DFT results

compound; symmetry; functional; volume per atom [Å^3/atom]
Dy4Zn3Al3As9; P-3m1; r2SCAN; 23.2